DFT results

* monoclinic HfO2 [P21/c], W on Hf's site next to interstitial O, charge -1, spin 1/2, about C1 symmetry, nucleus: O with 1 W at 2.01 Å, 2 Hf at 2.14 to 2.22 Å and 1 O at 2.26 Å, part of the defect, 2.01 Å from the atom with the most spin: PBEsol on HSE06 geometries isotropic ¹⁷O HFCC -2.98 MHz, uniaxial hyperfine constant b of the oxygen-17 nucleus (A∥ = a + 2b) -6.49 MHz, oxygen-17 quadrupole coupling constant (QCC) -3.22 MHz, site spin magnetisation (Voronoi-cell integration) 0.041 electrons